Formula; System; Theory; Remark; Result
Lu+Nb co-substituted HfO₂ with the tetragonal P42/nmc structure (cation-site fractions: 6.25% Lu, 6.25% Nb); zero external stress, random alloy modelled by one Hf₂₈Lu₂Nb₂O₆₄ SQS; DFT (LDA); "not checked against measurements; the cell is held, and may deform if free"; mean optical dielectric constant 5.29
isolated Te⁰–Hg⁰ atom pair; b = 0 trajectory on the lowest electronic state found, as a function of relative translational energy; scalar-relativistic Hartree-Fock; not checked against measurements; "r_min(E = 1 eV) 2.399 Å; r_min(E = 3 eV) 2.145 Å; r_min(E = 10 eV) 1.847 Å; r_min(E = 30 eV) 1.580 Å; r_min(E = 100 eV) 1.292 Å; r_min(E = 300 eV) 1.042 Å"
Pd_3 cluster supported on a WSe₂ monolayer; most stable cluster geometry obtained, surface reaction not included; r2SCAN+rVV10; "this method missed its lab check; this method wrongly makes the bulk metal magnetic"; excess energy per atom relative to the bulk metal 1.96 eV
a-HfO₂ slab with 6.7 surface OH per nm²; "reaction [C4H10N]* + HfCp(NMe2)3 → NMe2* + [C4H10N]Hf(C5H5)(NMe2)2 (HfCp(NMe2)3 = (cyclopentadienyl)tris(dimethylamido)hafnium) at a full inhibitor layer of butylamine (bound by BuNH2 + OH* → C4H10N* + H2O; 4.2 per nm²), less one molecule per cell,, 1.19 nm² supercell"; HSE06-D3(BJ)//r2SCAN+rVV10; "not checked against measurements; in the adsorbed product the ligand only bridges to the surface; one patch of a glass that a learned potential made"; reaction energy to the adsorbed products, relative to the separated reactants 0.25 eV
aqueous conversion of [Ga(C3H7NO2)(OH)(H2O)4]²⁺ (octahedral, singlet, ligand bound by 1 carboxyl O, protonated at amine N) to [Ga(C3H7NO2)(OH)(H2O)3]²⁺ (octahedral, singlet, ligand bound by 2 carboxyl O, protonated at amine N); "balanced by liquid water; ligand, in any protonation state: β-alaninate"; ωB97M-V/SMD//B3LYP-D4 with 12 explicit outer waters and a learned potential's vibrations; "not checked against measurements; unsure by about 10 kJ/mol"; standard Gibbs free energy change at 25 °C 27.0 kJ/mol
the gas-phase dissociative ionization e⁻ + GeHMe2Cl → GeHMeCl + CH3⁺ + 2 e⁻; -; B2GP-PLYP-D3(BJ)//ωB97X-D3(BJ); not checked against measurements; thermochemical threshold at 0 K 13.15 eV
gas-phase dissociation TaMeCl3 → TaCl3 + CH3; -; B2GP-PLYP-D3(BJ)//ωB97X-D3(BJ); "not checked against measurements; a ground state's spin is unsure"; bond strength (BDE, 0 K) 2.84 eV
4H-carborundum; tantalum dopant on a carbon site (TaC), 4H, C k site, +1 charge state, off-center Ta; DFT-r2SCAN; -; "d(Ta–Si) for the 3 closest Si neighboring Ta or its starting site 2.29 Å; Ta–Si bond-stretching force constant k (3 closest Si among the neighbours of Ta and of its original site) 20.0 eV/Å²; interatomic distance between Ta and the closest of the carbon atoms neighboring it or its unrelaxed position 2.38 Å; radial force constant for the shortest Ta–C contact (counting C atoms neighbouring Ta or its unrelaxed site) 5.7 eV/Å²; distance r(Ta–C) for the 2nd to 3rd nearest of the C atoms adjacent to Ta or to its site before relaxation 2.39 Å; spring constant for stretching between tantalum and each of the 2nd through 3rd closest carbon atoms adjacent to it or to its initial position 5.0 eV/Å²"
isolated B⁰–Na⁰ atom pair; b = 0 trajectory on the lowest electronic state found, as a function of relative translational energy; scalar-relativistic LDA; not checked against measurements; "r_min(E = 1 eV) 1.663 Å; r_min(E = 3 eV) 1.461 Å; r_min(E = 10 eV) 1.131 Å; r_min(E = 30 eV) 0.840 Å; r_min(E = 100 eV) 0.599 Å; r_min(E = 300 eV) 0.4145 Å"
amorphous indium-zinc oxide (1:1 In:Zn); "In atom (bonded to 5 O; 2.73 Å from the defect) at interstitial H (charge -1; as a hydroxyl; nearest metals In at 2.6 Å, In at 2.6 Å, Zn at 2.7 Å, In at 2.7 Å and Zn at 2.7 Å)"; LAK on r2SCAN geometries; "such values missed their lab check, which had only other elements; a learned potential made the glass; the structure isn't a minimum in HSE06; it may ionize in a larger cell; metals trap two of the electrons, and in HSE06 such forms are almost never as stable as charge +1; includes a lasting rearrangement of the glass"; ¹¹⁵In NMR quadrupolar coupling parameter C_Q 371 MHz
the aqueous cleavage of the Si-N bond of SiH3-NHSiH3 (a cluster model of hydrogen-rich nitride or polysilazane) by HF; 3 further explicit waters, etchant at 1 mol/L, associative path; B3LYP-D4/C-PCM; "this method missed its lab check; ωB97M-V's Si-N barriers are far below those from measured etch rates"; free energy difference at 25 °C between the two points that fix the ωB97M-V barrier (upper minus lower) 56.8 kJ/mol
ytterbium-doped wurtzite GaN (8.33% of cation sites); fully relaxed, single Ga₄₄Yb₄N₄₈ SQS, single domain; DFT-PBEsol; the same calculation in r2SCAN+rVV10 missed its lab check; "d33 piezoelectric coefficient 4.7 pm/V; d31 piezoelectric coefficient -2.2 pm/V; d15 piezoelectric coefficient -3.5 pm/V; piezoelectric strain coefficient d33,f of a laterally clamped film, along c 3.22 pm/V"
the gas-phase dissociative electron attachment e⁻ + HCOOMe → OCH3 + HCO⁻; parent molecule: methyl formate; PBE0-D3(BJ)//ωB97X-D3(BJ); not checked against measurements; thermochemical threshold at 0 K 3.92 eV
O interstitial in amorphous Ga-Zn-O (Ga:Zn = 5:1); at a site where it rests at charge 0 as a peroxide ion, with O bonded to Ga at 1.82 Å, and O bonded to Zn at 1.92 Å, Ga at 1.92 Å, Fermi level at the conduction band minimum, against ½O2; DFT-r2SCAN; "a learned potential made the glass; not checked against measurements, and a related check on crystals missed; a single hole may be bound too weakly; one site in one model"; formation energy in charge state -1 -0.40 eV
baddeleyite (zirconium(IV) oxide); boron in an interstitial position (Bᵢ); DFT-HSE06; -; "nearest-neighbour B–O distance, charge state +3 1.43 Å; nearest-neighbour B–O distance, charge state +1 1.41 Å; nearest-neighbour B–O distance, charge state -1 1.49 Å"
O_i near the a-Al₂O₃/a-InGaZnO₄ interface; 5.3 Å into the amorphous InGaZnO4 from interface 2, bonded to 1 Ga + 1 O + 1 Zn at charge +2, bonded to 1 Ga + 2 In at charge -2, Fermi level at the VBM of amorphous InGaZnO4, against O2 molecules; DFT-HSE06; "one site in one model; the defect moves or rebonds away from this site; its depth differs with its charge; not checked against measurements"; defect formation energy in charge state +2 -1.30 eV
HI adsorbed on Ir(111), with a quarter layer of O in fcc hollows (2×2); coverage 0.98 per nm², intact; rev-vdW-DF2; "not checked against measurements; at best metastable, as a reacted form is lower in r2SCAN+rVV10"; E_ads (negative for stable adsorption) -0.88 eV
non-crystalline In–Ga–Zn oxide with [In]:[Ga]:[Zn] = 1:1:4; random O atom, in the absence of defects; LAK with a full core hole on r2SCAN geometries; "such values missed their lab check; a learned potential made the glass"; "O K-edge onset for O bonded to 1 In + 1 Ga + 1 Zn (σ = 0.25 Mb, 1 eV broadening, calibrated to expt. ZnO peak, avg. of 4 sites) 531.78 eV; average O K-edge XAS onset for the 4 atoms with 1 In and 3 Zn nearest neighbors (σ_abs = 0.25 Mb, 1 eV broadening, calibrated against the measured peak of ZnO) 531.99 eV; site-averaged O K-edge XANES onset energy (4 sites with 4 Zn nearest neighbors, 0.25 Mb cross-section criterion, 1 eV broadening, energy scale aligned with the measured ZnO peak) 532.12 eV; O K-edge XAS centroid (528–548 eV, 1 eV broadening, calibrated to the measured ZnO peak, averaged over 32 sites) 538.51 eV; O K-edge absorption centroid (528–548 eV, 1 eV broadening, calibrated to the measured ZnO peak, minimum over 32 sites) 537.53 eV; O K-edge NEXAFS centroid position over 528–548 eV, highest among 32 sites, after broadening by 1 eV and aligning to the peak measured for ZnO 538.96 eV"
the aqueous equilibrium [WO4]²⁻ + Cl⁻ + H2O + H⁺ ⇌ [WO2Cl(OH)3]²⁻; -; ωB97M-V/SMD//B3LYP-D4 with no outer waters and a literature proton hydration energy; not checked against measurements, and ωB97M-V/SMD's mean absolute error on binding constants is 8.1 log units; "decimal logarithm of the equilibrium constant K at 25 °C 3.4; standard Gibbs free energy of reaction at 25 °C -19.3 kJ/mol"
an extra Mo atom in hydrogenated amorphous silicon nitride (SiN:H) with 20% H; charge +4, Fermi level at mid-gap, mean over cells' lowest sites; DFT-r2SCAN; "not checked against measurements; the glass is a bond-switching model; charge or spin leaves the guest in some cells"; "E_sol (ref. bulk Mo) 8.53 eV; solution energy relative to an isolated Mo atom 2.91 eV"
a-Si₃N₄ with 4.3 NH₂/nm² and 4.3 NH/nm²; full inhibitor layer of methanethiol (bound by MeSH + NH2* → CH3S* + NH3), in-plane cell area 1.16 nm², areal density of 3.4 molecules/nm²; ωB97M-V//r2SCAN+rVV10; "r2SCAN+rVV10 missed its lab check on layers' densities and losses; one patch of a glass that a learned potential made; the slab has a lower form; this layer may not form"; "average reaction energy per molecule -0.10 eV; re-adsorption reaction energy of the least strongly bound molecule 0.01 eV"
HCl on Co/Si-terminated CoSi(100) in the presence of preadsorbed chlorine (8.5 × 10¹⁴ atoms/cm²); surface cell area 1.17 nm²; rev-vdW-DF2; the surface itself rearranges; "net atoms-in-molecules (AIM) charge of the adsorbate -0.01 e; adsorbate-induced work function change 0.25 eV; highest harmonic vibrational frequency of the adsorbate 2722 cm⁻¹"
amorphous Al₂O₃ (7.2 F nm⁻²); reaction Al(HCOO)2* + F* → Al vacancy + AlF(HCOO)2(g) at a top Al atom (originally bonded to 2 O and 2 F), 1.11 nm² surface cell; r2SCAN+rVV10; "not checked against measurements; a state may be metastable; one patch of a glass that a learned potential made; the surface is metastable, as it has a lower form"; desorption energy of the etching product 3.27 eV
polar orthorhombic ZrO₂ (space group 29) with a cation-site Ce fraction of 6.25%; Zr₃₀Ce₂O₆₄ SQS (one configuration), (001) film, in-plane strain -3% biaxial, single domain, long axis labelled 1, polarization axis labelled 3 with its sense taken from the fluorite parent; r2SCAN+rVV10; "not checked against measurements; functionals disagree widely"; clamped-film piezoelectric coefficient d33,f along the film normal -1.81 pm/V